| Formula | Symmetry | System | Method | Energy of formation [eV] |
|---|---|---|---|---|
| MnS | R-3m | neutral H interstitial, 28-atom cell, Mn-rich | r²SCAN | 2.0 |